Calculated properties

With PET-OMAD-S (machine-learned potential), we obtain for Hg8 Se5 Te3 (space group P3m1, No. 156) an elastic stiffness constant C44 of 10.44 GPa, a Poisson's ratio (Voigt–Reuss–Hill average) of 0.377, a polycrystalline longitudinal elastic wave velocity vl of 2.778 km s⁻¹, a transverse elastic wave velocity in the polycrystal of 1.236 km s⁻¹ and a θD from the mean sound velocity of 132.2 K.

Calculations on NiGa₂Al₆ intermetallic (space group P6̄2m, No. 189) with PET-OMat-S (machine-learned potential) yield an elastic stiffness constant C44 of 29.90 GPa, a Poisson's ratio (Voigt–Reuss–Hill average) of 0.315, a polycrystalline longitudinal elastic wave velocity vl of 5.376 km s⁻¹, a transverse elastic wave velocity in the polycrystal of 2.795 km s⁻¹ and a θD from the mean sound velocity of 368.4 K.

Calculations on C2 Ge1 P1 Zr4 (space group P6̄m2, No. 187) with PET-OMAD-S (machine-learned potential) yield an elastic stiffness constant C44 of 120.7 GPa, a Poisson's ratio (Voigt–Reuss–Hill average) of 0.240, a polycrystalline longitudinal elastic wave velocity vl of 6.553 km s⁻¹, a transverse elastic wave velocity in the polycrystal of 3.834 km s⁻¹ and a θD from the mean sound velocity of 505.0 K.

With PET-OMat-S (machine-learned potential), we obtain for TiTa₂Mn₃ intermetallic (space group P4/mmm, No. 123) an elastic stiffness constant C44 of 65.02 GPa, a Poisson's ratio (Voigt–Reuss–Hill average) of 0.313, a polycrystalline longitudinal elastic wave velocity vl of 5.325 km s⁻¹, a transverse elastic wave velocity in the polycrystal of 2.777 km s⁻¹ and a θD from the mean sound velocity of 383.9 K.

Calculations on HfRu₂Sb (hafnium ruthenium antimonide) (space group P4/mmm, No. 123) with PET-MAD-S 1.6 (machine-learned potential) yield an elastic stiffness constant C44 of 65.72 GPa, a Poisson's ratio (Voigt–Reuss–Hill average) of 0.307, a polycrystalline longitudinal elastic wave velocity vl of 4.650 km s⁻¹, a transverse elastic wave velocity in the polycrystal of 2.455 km s⁻¹ and a θD from the mean sound velocity of 320.1 K.

Calculations on S1 Se1 Te2 Zn4 (space group P3m1, No. 156) with SevenNet-l3i5 (machine-learned potential) yield an elastic stiffness constant C44 of 17.13 GPa, a Poisson's ratio (Voigt–Reuss–Hill average) of 0.336, a polycrystalline longitudinal elastic wave velocity vl of 3.831 km s⁻¹, a transverse elastic wave velocity in the polycrystal of 1.905 km s⁻¹ and a θD from the mean sound velocity of 215.4 K.

Calculations on AgCuIn₂Te₄ (silver copper indium telluride) (space group I4̄2m, No. 121) with N12 yield an elastic stiffness constant C44 of 24.13 GPa, a Poisson's ratio (Voigt–Reuss–Hill average) of 0.321, a polycrystalline longitudinal elastic wave velocity vl of 3.330 km s⁻¹, a transverse elastic wave velocity in the polycrystal of 1.710 km s⁻¹ and a θD from the mean sound velocity of 180.3 K.

With LDA, we obtain for SrCaBr₂ (strontium calcium bromide) (space group R3̄m, No. 166) an elastic stiffness constant C44 of -1.37 GPa.

Calculations on Zr3IrCu2Zn3 (space group P-62m) with MACE-MPA-0 (machine-learned potential) yield an elastic stiffness constant C44 of 48.38 GPa, a Poisson's ratio (Voigt–Reuss–Hill average) of 0.334, a polycrystalline longitudinal elastic wave velocity vl of 4.416 km s⁻¹, a transverse elastic wave velocity in the polycrystal of 2.206 km s⁻¹ and a θD from the mean sound velocity of 288.9 K.

Calculations on CoAg₅ intermetallic (space group P4/mmm, No. 123) with MACE-MPA-0 (machine-learned potential) yield an elastic stiffness constant C44 of 44.20 GPa, a Poisson's ratio (Voigt–Reuss–Hill average) of 0.348, a polycrystalline longitudinal elastic wave velocity vl of 3.700 km s⁻¹, a transverse elastic wave velocity in the polycrystal of 1.787 km s⁻¹ and a θD from the mean sound velocity of 233.0 K.

With PBEsol, we obtain for Zn₂Ge (zinc germanide) (space group Fm3̄m, No. 225) an elastic stiffness constant C44 of 19.82 GPa, a Poisson's ratio (Voigt–Reuss–Hill average) of 0.405, a polycrystalline longitudinal elastic wave velocity vl of 3.798 km s⁻¹, a transverse elastic wave velocity in the polycrystal of 1.518 km s⁻¹ and a θD from the mean sound velocity of 197.2 K.

With PET-MAD-S 1.6 (machine-learned potential), we obtain for CsScTe2 (space group R-3m) an elastic stiffness constant C44 of 22.34 GPa, a Poisson's ratio (Voigt–Reuss–Hill average) of 0.235, a polycrystalline longitudinal elastic wave velocity vl of 3.440 km s⁻¹, a transverse elastic wave velocity in the polycrystal of 2.024 km s⁻¹ and a θD from the mean sound velocity of 202.0 K.

With PET-OMat-S (machine-learned potential), we obtain for V₂Mn intermetallic (space group I4/mmm, No. 139) an elastic stiffness constant C44 of 79.10 GPa, a Poisson's ratio (Voigt–Reuss–Hill average) of 0.315, a polycrystalline longitudinal elastic wave velocity vl of 6.874 km s⁻¹, a transverse elastic wave velocity in the polycrystal of 3.573 km s⁻¹ and a θD from the mean sound velocity of 515.3 K.

With PET-OMAD-S (machine-learned potential), we obtain for Al5 P3 Sb2 (space group R3m, No. 160) an elastic stiffness constant C44 of 30.32 GPa, a Poisson's ratio (Voigt–Reuss–Hill average) of 0.293, a HV (empirical estimate) of 4.846 GPa, a polycrystalline longitudinal elastic wave velocity vl of 5.751 km s⁻¹, a transverse elastic wave velocity in the polycrystal of 3.110 km s⁻¹ and a θD from the mean sound velocity of 360.3 K.

Calculations on CaZrN2 (space group R-3m) with PET-OMAD-S (machine-learned potential) yield an elastic stiffness constant C44 of 115.8 GPa, a Poisson's ratio (Voigt–Reuss–Hill average) of 0.191, a polycrystalline longitudinal elastic wave velocity vl of 8.094 km s⁻¹, a transverse elastic wave velocity in the polycrystal of 5.004 km s⁻¹ and a θD from the mean sound velocity of 699.1 K.

Calculations on Pb₃Si₅ (lead silicide) (space group I4̄2m, No. 121) with SevenNet-0 (machine-learned potential) yield an elastic stiffness constant C44 of 8.46 GPa, a Poisson's ratio (Voigt–Reuss–Hill average) of 0.419, a polycrystalline longitudinal elastic wave velocity vl of 3.145 km s⁻¹, a transverse elastic wave velocity in the polycrystal of 1.175 km s⁻¹ and a θD from the mean sound velocity of 129.9 K.

With PET-MAD-S 1.6 (machine-learned potential), we obtain for Mg2Zn4SeS4Te (space group P3) an elastic stiffness constant C44 of 21.02 GPa, an ω_max(Γ) of the simulation cell of 343.2 1/cm, a ΔH_mix relative to Mg₂Zn₄S₅Te (P3) and Mg₂Zn₄Se₅Te (P3) of -0.068 meV per atom, a Poisson's ratio (Voigt–Reuss–Hill average) of 0.321, a polycrystalline longitudinal elastic wave velocity vl of 4.869 km s⁻¹ and a transverse elastic wave velocity in the polycrystal of 2.498 km s⁻¹.

With PBEsol, we obtain for Ba2Ni3 (space group P-3m1) an elastic stiffness constant C44 of 1.30 GPa and a Poisson's ratio (Voigt–Reuss–Hill average) of 0.327.

With PBEsol, we obtain for Cd2HgZn2Se5 (space group R3m) an elastic stiffness constant C44 of 15.80 GPa, a Poisson's ratio (Voigt–Reuss–Hill average) of 0.350, a polycrystalline longitudinal elastic wave velocity vl of 3.609 km s⁻¹, a transverse elastic wave velocity in the polycrystal of 1.731 km s⁻¹ and a θD from the mean sound velocity of 195.9 K.

Calculations on Ni₅In intermetallic (space group P6̄2m, No. 189) with r2SCAN (remark: doubtful) yield an elastic stiffness constant C44 of 57.09 GPa, a Poisson's ratio (Voigt–Reuss–Hill average) of 0.346, a polycrystalline longitudinal elastic wave velocity vl of 5.178 km s⁻¹, a transverse elastic wave velocity in the polycrystal of 2.514 km s⁻¹ and a θD from the mean sound velocity of 367.5 K.

With HSE06, we obtain for CaCdBr₂ (calcium cadmium bromide) (space group R3̄m, No. 166) an elastic stiffness constant C44 of -0.06 GPa.

Calculations on tetragonal strontium tungsten oxide with PET-OMAD-S (machine-learned potential) yield an elastic stiffness constant C44 of 29.90 GPa, an ω_max(Γ) of the simulation cell of 905.5 1/cm, a Poisson's ratio (Voigt–Reuss–Hill average) of 0.310, a polycrystalline longitudinal elastic wave velocity vl of 4.130 km s⁻¹, a transverse elastic wave velocity in the polycrystal of 2.166 km s⁻¹ and a θD from the mean sound velocity of 296.3 K.

With SevenNet-l3i5 (machine-learned potential), we obtain for CaPdBi₂O₆ (calcium palladium bismuth oxide) (space group R3, No. 146) an elastic stiffness constant C44 of 38.34 GPa, a Poisson's ratio (Voigt–Reuss–Hill average) of 0.356, a polycrystalline longitudinal elastic wave velocity vl of 4.244 km s⁻¹, a transverse elastic wave velocity in the polycrystal of 2.006 km s⁻¹ and a θD from the mean sound velocity of 274.2 K.

With PET-OMAD-S (machine-learned potential), we obtain for MoAl intermetallic (space group P4/nmm, No. 129) an elastic stiffness constant C44 of 118.1 GPa, a Poisson's ratio (Voigt–Reuss–Hill average) of 0.294, a polycrystalline longitudinal elastic wave velocity vl of 6.407 km s⁻¹, a transverse elastic wave velocity in the polycrystal of 3.460 km s⁻¹ and a θD from the mean sound velocity of 466.2 K.

With PBEsol, we obtain for MgYInCu (space group F-43m) an elastic stiffness constant C44 of 40.11 GPa, a Drude plasma energy ħω_p averaged over directions of 5.169 eV, a product of resistivity and electron mean free path, averaged over directions of 14.56 10⁻¹⁶ Ω m², a Poisson's ratio (Voigt–Reuss–Hill average) of 0.319, a polycrystalline longitudinal elastic wave velocity vl of 4.224 km s⁻¹ and a transverse elastic wave velocity in the polycrystal of 2.176 km s⁻¹.

Calculations on CaZrPt2 (space group P4/mmm) with SevenNet-l3i5 (machine-learned potential) yield an elastic stiffness constant C44 of 29.01 GPa, a Poisson's ratio (Voigt–Reuss–Hill average) of 0.356, a polycrystalline longitudinal elastic wave velocity vl of 3.733 km s⁻¹, a transverse elastic wave velocity in the polycrystal of 1.763 km s⁻¹ and a θD from the mean sound velocity of 215.3 K.

With MACE-MPA-0 (machine-learned potential), we obtain for Ba2SrCd2 (space group P-3m1) an elastic stiffness constant C44 of 11.33 GPa, a Poisson's ratio (Voigt–Reuss–Hill average) of 0.247, a polycrystalline longitudinal elastic wave velocity vl of 2.509 km s⁻¹, a transverse elastic wave velocity in the polycrystal of 1.454 km s⁻¹ and a θD from the mean sound velocity of 136.7 K.

With PET-MAD-S 1.6+D3(BJ) (machine-learned potential), we obtain for Hg1 S4 Te1 Zn4 (space group R3m, No. 160) an elastic stiffness constant C44 of 21.17 GPa, a Poisson's ratio (Voigt–Reuss–Hill average) of 0.328, a polycrystalline longitudinal elastic wave velocity vl of 4.310 km s⁻¹, a transverse elastic wave velocity in the polycrystal of 2.182 km s⁻¹ and a θD from the mean sound velocity of 259.4 K.

With PET-OMat-S+D3(BJ) (machine-learned potential), we obtain for Al3 As1 Sb2 (space group I4̄m2, No. 119) an elastic stiffness constant C44 of 41.52 GPa, a Poisson's ratio (Voigt–Reuss–Hill average) of 0.275, a HV (empirical estimate) of 4.823 GPa, a polycrystalline longitudinal elastic wave velocity vl of 5.000 km s⁻¹, a transverse elastic wave velocity in the polycrystal of 2.788 km s⁻¹ and a θD from the mean sound velocity of 308.4 K.

Calculations on Cu1 Li1 Na1 P1 S4 (space group I4̄, No. 82) with PBEsol yield an elastic stiffness constant C44 of 24.58 GPa, an ω_max(Γ) of the simulation cell of 515.5 1/cm, a Poisson's ratio (Voigt–Reuss–Hill average) of 0.343, a polycrystalline longitudinal elastic wave velocity vl of 4.772 km s⁻¹, a transverse elastic wave velocity in the polycrystal of 2.334 km s⁻¹ and a θD from the mean sound velocity of 291.7 K.

Calculations on Sr₂Zn₃Ge (strontium zinc germanide) (space group R3̄m, No. 166) with SevenNet-l3i5 (machine-learned potential) (remark: doubtful: it relaxed to a cell whose proportions differ from the given one's by over 8%) yield an elastic stiffness constant C44 of 19.94 GPa, a Poisson's ratio (Voigt–Reuss–Hill average) of 0.305, a polycrystalline longitudinal elastic wave velocity vl of 3.283 km s⁻¹, a transverse elastic wave velocity in the polycrystal of 1.740 km s⁻¹ and a θD from the mean sound velocity of 203.2 K.

With PBEsol, we obtain for TaV₂MoO₆ (tantalum vanadium molybdenum oxide) (space group R3, No. 146) (remark: doubtful: it relaxed to a cell whose proportions differ from the given one's by over 8%) an elastic stiffness constant C44 of 155.0 GPa, a maximum spin magnetic moment on a single atom of 1.540 μB, a Poisson's ratio (Voigt–Reuss–Hill average) of 0.371, a polycrystalline longitudinal elastic wave velocity vl of 6.241 km s⁻¹, a transverse elastic wave velocity in the polycrystal of 2.827 km s⁻¹ and a θD from the mean sound velocity of 435.1 K.